DD-r2SCANH with spin-orbit coupling predicts that beta-Ga2Se3 has an offset of the lowest direct gap above the band gap computed with DD-r²SCANH of 0.00 eV.

DD-r2SCANH predicts that TiSiO4 [F-43m] has an offset of the lowest direct gap above the band gap computed with DD-r²SCANH of 0.27 eV.

DD-r2SCANH with spin-orbit coupling predicts that InTa7O19 [P-6c2] has an offset of the lowest direct gap above the band gap computed with DD-r²SCANH of 0.00 eV.

DD-r2SCANH gives LiNdTi2O6 [Pmc2_1] (remark: 4f levels left out) an offset of the lowest direct gap above the band gap computed with DD-r²SCANH of 0.08 eV.

DD-r2SCANH with spin-orbit coupling gives TiGeO4 [Cmmm] an offset of the lowest direct gap above the band gap computed with DD-r²SCANH of 0.00 eV.

DD-r2SCANH with spin-orbit coupling predicts that wurtzite-kesterite Cu2ZnGeS4 has an offset of the lowest direct gap above the band gap computed with DD-r²SCANH of 0.00 eV.

DD-r2SCANH with spin-orbit coupling gives BiSb3Se6 [P21/m] an offset of the lowest direct gap above the band gap computed with DD-r²SCANH of 0.04 eV.

DD-r2SCANH predicts that LiScSi2O6 [C2/c] has an offset of the lowest direct gap above the band gap computed with DD-r²SCANH of 0.14 eV.